Formula  Space group  Case  Functional  Remark  Result
neutral Si–O bond hydrolysis in Si(OH)2F–OSiH3 (SiO2 cluster model) in water  -  2 further explicit waters, in pure water, associative path  DLPNO-CCSD(T)/CBS//B3LYP-D4 plus ωB97M-V/SMD solvation  this method missed its lab check  relative free energy of the product complex (PC) at 25 °C, with the sum of the isolated reactants set to zero 27.7 kJ/mol
ordered Hf0.5Zr0.5O2  No. 7  Y–Sr complex (YHf–SrHf), polar orthorhombic phase, Hf and Zr in alternate (001) planes, charge 0, spin 1/2, about C1 symmetry, nucleus: O with 2 Zr at 2.11 to 2.13 Å, 1 O at 2.30 Å and 1 Sr at 2.45 Å, with the most spin  HSE  a lower, rearranged state exists  integrated p spin density inside the atomic PAW sphere 0.573 electrons
the reaction Ni(acac)2* → Ni(acac)* + acac* on Al/Ni-terminated NiAl(110) precovered with 3.0 C2H5 per nm²  -  1.64 nm² cell, acac: acetylacetonate  harmonic transition-state theory on optB88-vdW//rev-vdW-DF2  the same calculation in rev-vdW-DF2 missed its lab check on clean surfaces' barriers; the path may rise further; only an estimate, as no saddle converged; may be too fast, as any rise to the separated fragments isn't counted  log10 of the forward rate coefficient in s⁻¹ at 200 °C 8.2; log10 of the forward rate coefficient in s⁻¹ at 300 °C 8.8; log10 of the forward rate coefficient in s⁻¹ at 400 °C 9.2; decadic logarithm of the reactive sticking coefficient at 300 °C in the absence of blocking by the layer 0.0
C6H6* + O* → cyclo[CCHCHCHCHCH]* + OH* on the Ir(100) surface  -  -  harmonic transition-state theory on rev-vdW-DF2  this method missed its lab check on barriers  200 °C forward rate constant per site at unit coverages, log10(k/s⁻¹) 1.5; 300 °C forward rate constant per site at unit coverages, log10(k/s⁻¹) 3.4; 400 °C forward rate constant per site at unit coverages, log10(k/s⁻¹) 4.7; log10 of the site-normalized backward rate constant in s⁻¹ at unit coverages, 300 °C 9.0
amorphous In2O3  -  O atom (bonded to 3 In at 2.09 to 2.19 Å), defect-free, quenched sample 5  r²SCAN  such values missed their lab check; a learned potential made the glass  oxygen-17 quadrupolar coupling C_Q 4.68 MHz; EFG asymmetry parameter η 0.15
lead-doped R3m InGaZnO4 with a dopant concentration of 1.4×10²¹ cm⁻³ (11.1% of the indium sites)  -  crystal with Ga and Zn in separate layers, periodic array of neutral dopants, at the undoped r2SCAN lattice, no spin-orbit coupling  LAK on r²SCAN geometries  not checked against measurements; its carriers are neither clearly free nor bound  calculated eigenvalue gap between occupied and empty bands of the doped system on the k-mesh used 0.011 eV
Cl out-diffusion at Sc-terminated ScSi(010)  -  axes c < a < b, 1.7 Cl atoms/nm², from its most stable site 2.15 to 4.3 Å deep to that on the surface  BEEF-vdW on rescaled rev-vdW-DF2 geometries  not checked against measurements; metastable, as a structure with a displaced host atom lies over 1 eV lower; the saddle leads to a state with a displaced host atom; not the effective barrier, as the route passes a lower minimum that would trap the atom  ETS − EIS without zero-point energy 1.35 eV
Cl-doped ZnSe (F-43m, 6.9×10²⁰ cm⁻³, 3.12% of Se sites substituted)  -  periodic array of neutral dopants, at the undoped r2SCAN lattice, no spin-orbit coupling  r²SCAN  not checked against measurements  EV(doped) − EV(undoped) with the host cores aligned -0.071 eV; VBM spectral weight 97 %; proportion of the VBM wavefunction residing on Cl 0.6 %; ΔE_CBM (doped minus undoped, host cores aligned) -0.097 eV; spectral weight retained by the conduction band edge 98 %; Cl share of the CB edge 1.4 %
Be on Ti's site in amorphous TiSi  -  mean over sites  PBEsol on r²SCAN geometries  not checked against measurements; a learned potential made the glass; only 1 site gave a value; sites were chosen for an easy hop of the host's atom  binding energy to a neighboring Ti vacancy (positive = attractive) -0.47 eV; ΔEa vs Ti self-diffusion, vacancy hop (barrier difference − binding) -0.20 eV
bixbyite Y2O3  -  vacancy–N complex (VY–NO), charge 0, spin 1, on the Y site with 6 O at a mean 2.28 Å, about C1 symmetry  r²SCAN on HSE06 geometries  -  spin population summed over all N atoms 1.32 electrons; spin population summed over all O atoms 0.61 electrons; spin population summed over all Y atoms 0.06 electrons
amorphous InGaZnO_x (In/Ga/Zn molar ratio 1/3/6)  -  O atom (bonded to 3 In and 1 Zn; 3.81 Å from the defect) at an O vacancy (charge +2; the missing O was bonded to 1 Ga and 3 Zn; nearest metals Zn at 2.0 Å, Zn at 2.1 Å, Zn at 2.1 Å, Ga at 2.5 Å and Zn at 3.2 Å)  HSE06 on r²SCAN geometries  such values missed their lab check; a learned potential made the glass  oxygen-17 quadrupolar coupling C_Q 3.72 MHz
clean Ru(0001)  -  band of the antisymmetric deformation of CH3 bonded to N (mixed with the umbrella of CH3 bonded to N; the higher in wavenumber of 2 such; 2 modes per cell) at the reacting site before the step NMe2* → MeN=CH2* + H* (earlier: NMe2 is adsorbed alone), 1.0 nm² cell  r²SCAN+rVV10  -  contrib. of named motion to band 69 %
4H-SiC(0001) with every top Si atom capped by one OH  -  reaction O-H* + SiH3(NiPr2) → O-SiH3* + HNiPr2 (first ligand exchange), 0.98 nm² cell  ωB97M-V//r²SCAN+rVV10  r2SCAN+rVV10 missed its lab check on barriers; a higher saddle may lie on the way; a lower path may exist; includes a rearrangement after desorption; on the hexagonally stacked one of this polytype's two terraces  energetic span δE, max(Ej − Ei) with state j after state i, desorption included 0.69 eV
PtAl2  No. 225  vacancy-assisted Zn migration, on Al's site, paired with a vacancy of Al  r²SCAN  not checked against measurements  solute–vacancy binding enthalpy at 0 K (positive when the pair is bound) 0.02 eV
(111)-oriented CaF2 surface  -  reaction Ca(HCOO)* + F* + HCOOH(g) → Ca(HCOO)2* + HF(g) at a top Ca atom (originally bonded to 7 F), 1.52 nm² cell  HSE06-D3(BJ)//r²SCAN+rVV10  not checked against measurements  ΔE of ligand uptake 0.06 eV
α-quartz GeO2  No. 152  S interstitial (S_i), in the lowest form on its migration path  GGA-PBEsol  a rival form or path lies close; not checked against measurements  relaxation volume of the defect with charge +2, electron chemical potential at the VBM 17.7 Å^3; relaxation volume in charge state +2 with the Fermi level at the conduction band minimum 27.7 Å^3